DFT results

Within r²SCAN, a neutral vacant O site (VO) in NaO8Ta4 (No. 8) is found to have a change in net spin moment caused by a single vacancy of 0.00 μB.